DFT results

At the rev-vdW-DF2 level, Co(tmeda)Cl2 adsorbed on Si-terminated CoSi2(111) precovered with 8.1 Cl per nm² (1.49 nm² cell, tmeda: tetramethylethylenediamine) (remark: the surface itself rearranges) shows a Co-N bond length of the adsorbed species of 2.10 Å, a longest C-N bond length in the adsorbate of 1.49 Å, a C–C bond length in the adsorbate of 1.52 Å and a longest Co-Cl bond length in the adsorbate of 2.15 Å.